Ruddlesden-Popper phase Sr2HfO4, (001) film at -2% biaxial strain, space group Pbca, the ideal Ruddlesden-Popper cell's axes a ≤ b, single domain at 0 K and fixed strain by r2SCAN+rVV10 with PBEsol's Born charges and ε∞ (remark: not checked against measurements) -> lowest eigenvalue of ε(0) 13.8, second-largest eigenvalue of the total (electronic + ionic) dielectric tensor 22.9, static dielectric constant κ along the highest-permittivity principal axis 34.4
Ruddlesden-Popper phase Ca2TiO4, (001) film at -2% biaxial strain, space group Pbca, the ideal Ruddlesden-Popper cell's axes a ≤ b, single domain at 0 K and fixed strain by r2SCAN+rVV10 with PBEsol's Born charges and ε∞ (remark: this method missed its lab check) -> lowest eigenvalue of ε(0) 19.2, second-largest eigenvalue of the total (electronic + ionic) dielectric tensor 57.1, static dielectric constant κ along the highest-permittivity principal axis 78.9
Sr3Ti2O7:Hf (Ruddlesden-Popper structure, 1 Hf in place of Ti per 2 f.u.), stress-free, space group C2, the ideal Ruddlesden-Popper cell's axes a ≤ b, single domain at 0 K and fixed strain by r2SCAN+rVV10 with PBEsol's Born charges and ε∞ (remark: this method missed its lab check; the cell is polar, so this may be a frozen ferroelectric's response) -> lowest eigenvalue of ε(0) 26.4, second-largest eigenvalue of the total (electronic + ionic) dielectric tensor 164, static dielectric constant κ along the highest-permittivity principal axis 165
TiO2/HfO2 superlattice (rutile phase, (110) stacking), 1 and 1 cation planes in turn, stress-free, space group Pm, the ideal rutile cell's axes a ≤ b, single domain at 0 K and fixed strain by LDA (remark: the same calculation in r2SCAN+rVV10 missed its lab check; the cell is polar, so this may be a frozen ferroelectric's response; undoped rutile TiO2 comes out much too soft) -> lowest eigenvalue of ε(0) 28.0, second-largest eigenvalue of the total (electronic + ionic) dielectric tensor 44.8, static dielectric constant κ along the highest-permittivity principal axis 119
TiO2 (rutile phase, 8-f.u. supercell, 6 Ti replaced with Zr), one quasi-random cell, stress-free, space group Cm, the ideal rutile cell's axes a ≤ b, single domain at 0 K and fixed strain by PBEsol (remark: the same calculation in r2SCAN+rVV10 missed its lab check; the cell is polar, so this may be a frozen ferroelectric's response; undoped rutile TiO2 comes out much too soft) -> lowest eigenvalue of ε(0) 34.7, second-largest eigenvalue of the total (electronic + ionic) dielectric tensor 47.8, static dielectric constant κ along the highest-permittivity principal axis 68.1
Ce-substituted anatase TiO2 (2 Ce on Ti sites per 8 formula units), one quasi-random cell, stress-free, space group P-1, the ideal anatase cell's axes a ≤ b, single domain at 0 K and fixed strain by LDA (remark: the same calculation in r2SCAN+rVV10 missed its lab check; the anatase cell is partly reconstructed) -> lowest eigenvalue of ε(0) 27.4, second-largest eigenvalue of the total (electronic + ionic) dielectric tensor 30.0, static dielectric constant κ along the highest-permittivity principal axis 64.2
coherent, periodic (111) multilayer of perovskite-phase SrTiO3 and CaZrO3, 2 and 2 cation planes in turn, stress-free, space group R3, pseudocubic axes a ≤ b ≤ c, single domain at 0 K and fixed strain by r2SCAN+rVV10 with PBEsol's Born charges and ε∞ (remark: this method missed its lab check; the cell is polar, so this may be a frozen ferroelectric's response; omits the quantum motion that keeps real SrTiO3 non-polar) -> lowest eigenvalue of ε(0) 37.4, second-largest eigenvalue of the total (electronic + ionic) dielectric tensor 39.7, static dielectric constant κ along the highest-permittivity principal axis 39.8
CaTiO3 with the perovskite structure, (110) film at -2% biaxial strain, space group Pnma, pseudocubic axes a ≤ b, single domain at 0 K and fixed strain by LDA (remark: the same calculation in r2SCAN+rVV10 missed its lab check; functionals disagree over twofold along one direction; r2SCAN+rVV10 overestimates undoped CaTiO3's permittivity) -> lowest eigenvalue of ε(0) 65.5, second-largest eigenvalue of the total (electronic + ionic) dielectric tensor 220, static dielectric constant κ along the highest-permittivity principal axis 231